formula  space group  system  expt.  method  remark  result
orthorhombic BaSc4Ru2Sb (010)  No. 63  -  -  PBE  -  work function 1.87 eV
beryllium-doped c-BN with a doping level of 10^16.8 cm⁻³, grown in 10^−0.5 bar of hydrogen at 1700 °C (anion share 1) and post-annealed at 700 °C  -  -  -  VASP (PBEsol with hybrid band edges)  hydrogen from H2 or its compound with the anion, whichever gives it the lower chemical potential  log10 of the free hole concentration p in cm⁻³ 14.92; acceptor ionisation energy 0.378 eV; solute supersaturation Δμ -1.33 eV
rhombohedral thallium hexafluoroarsenate  No. 148  -  -  r2SCAN  -  density 5.39 g/cm³; energy above the lowest-energy combination of other phases -175 meV/atom; atomisation energy per atom 3.61 eV per atom
YAgTe2  P3m1  -  -  r²SCAN+rVV10  -  cell volume per atom 31.4 A^3/atom
NdPaN2Se  P2/m  -  -  r2SCAN  -  cell volume per atom 19.0 A^3/atom
H in the Rh matrix with 100 ppm Pd solute at a temperature of 180 °C  -  -  -  PBE with harmonic solubility and trapping  -  log10 of the effective Sieverts' constant in mol m⁻³ Pa^−0.5 -2.83
Th2Sb  I4/mmm  -  -  PBE  -  magnetic moment 0.00 Bohr magnetons per atom
tetragonal ThNi2Si2  No. 139  -  -  PBE  -  formation energy from the elements -0.86 eV per atom
KB4CN3  Cmcm  -  -  r2SCAN  -  formation energy from the elements -1.01 eV per atom
full-Heusler YPd2Bi  -  -  -  r2SCAN  -  cell volume per atom 20.5 A^3/atom
diamond (C) with 10^20.15 cm⁻³ of boron incorporated during growth at 1700 °C  -  -  -  HSE (25% exact exchange, 33% in cubic BN) defect energies in mass action  in holes, at the solubility limit  log10 of the doping limit per cubic centimeter 18.43
tetragonal RbIr2As2  No. 139  -  -  r2SCAN  -  formation energy from the elements -0.55 eV per atom
monoclinic thorium dicarbide  -  -  band gap 0 eV (metallic, no gap)  r²SCAN+rVV10  -  calculated bandgap energy 0.00 eV
monoclinic CuPO4  No. 15  -  -  DD-r²SCANH with spin-orbit coupling  -  calculated bandgap energy 2.61 eV
orthorhombic YFeC2  No. 38  -  -  r2SCAN  -  formation energy from the elements -0.28 eV per atom
cubic LiSr2Pt  No. 225  -  -  r2SCAN  -  calculated bandgap energy 0.00 eV
tetragonal tin tetrafluoride  No. 141  -  -  r²SCAN+rVV10  -  magnetic moment 0.00 Bohr magnetons per atom
hexagonal TmZnIn  No. 186  -  -  r2SCAN  4f moments left out  magnetic moment 0.00 Bohr magnetons per atom
trigonal BiMn2O6  No. 162  -  -  r²SCAN+U  -  calculated minimum direct band gap 0.81 eV
ThTcSi  Pnma  (101) surface  -  RPBE  -  RPBE molecular adsorption energy of N2 -0.89 eV
LaPdSi  I41md  -  -  PBEsol  -  cell volume per atom 21.7 A^3/atom
β-sulfuric anhydride  -  -  -  r2SCAN  -  magnetic moment 0.00 Bohr magnetons per atom
Ti5Ta2C2N6  P-1  -  -  r2SCAN  -  magnetic moment 0.00 Bohr magnetons per atom
trigonal Nd2CuAgPb2  No. 156  -  -  PBEsol  -  formation energy from the elements -0.45 eV per atom
GeO2–SnO2 alloy (45% SnO2) doped with Ga to 10^18.3 cm⁻³ and grown at 1000 °C, anion share 0.9 and a hydrogen partial pressure of 10^0 bar  -  -  -  VASP (PBEsol with hybrid band edges)  hydrogen from H2 or its compound with the anion, whichever gives it the lower chemical potential  300 K Fermi level 0.875 eV; compensating charge density (log10 of the value in cm⁻³) 18.26; base-10 logarithm of the equilibrium solubility in cm⁻³ 18.26; solute supersaturation Δμ 0.0191 eV
tetragonal AcOsSi  No. 129  -  -  r2SCAN  -  formation energy from the elements -0.62 eV per atom
Re3B  Cmcm  -  -  PBEsol  -  formation energy from the elements -0.23 eV per atom
Ca2LuNbO6  P21/c  -  -  r2SCAN  -  density 5.77 g/cm³; energy above the lowest-energy combination of other phases -5 meV/atom; atomisation energy per atom 6.60 eV per atom
HgBe14S15  I-4  -  -  r2SCAN  -  density 2.96 g/cm³; energy above the lowest-energy combination of other phases 30 meV/atom
PbV6S8  P1  -  -  r2SCAN  -  cell volume per atom 17.4 A^3/atom
rhombohedral ZnAl2O(BO3)2  No. 155  -  -  r²SCAN+rVV10  -  hole effective mass in the heaviest direction 10.38 m_0; vertical energy spacing from the valence band edge to the next band below 0.04 eV; minimum CB to CB+1 separation ΔE_min around the CBM 2.39 eV; minimum splitting between the top two valence bands near the VBM 0.00 eV
SrSI  P21/c  -  -  rev-vdW-DF2  -  magnetic moment 0.00 Bohr magnetons per atom